DFT results

We ran r²SCAN on Mo4 Nb3 Ta2 (P-3m1, #164) and found that its electron occupation of the 5d subshell per tantalum atom is 3.8, its centre of gravity of the occupied Ta 5d states with respect to the Fermi energy is -2.04 eV, its electron occupation of the 4d subshell per niobium atom is 4.2, its centre of gravity of the occupied Nb 4d states with respect to the Fermi energy is -2.00 eV, its electron occupation of the 4d subshell per molybdenum atom is 5.3 and its centre of gravity of the occupied Mo 4d states with respect to the Fermi energy is -1.97 eV. When KNO (C2/m) is calculated with r²SCAN + SOC, the valence-band spin-splitting energy is 0.00 meV, the VB spin-splitting coefficient α is 0.00 eV Å, the conduction-electron spin splitting is 0.00 meV and the SOC-induced spin-splitting parameter α (conduction band) is 0.00 eV Å. When Ag8 Ga1 Zn2 (C2/m, #12) is calculated with r²SCAN, the magnitude of e²qQ/h at the Ga site is 6.57 MHz and the highest pure quadrupole resonance frequency of gallium is 3.32 MHz. We ran r²SCAN on Al1 Cr2 Na3 Se6 (C2/m, #12) and found that its VBM offset between the two spin channels is 0.09 eV and its fully spin-polarised energy range at the bottom of the conduction band is 0.49 eV.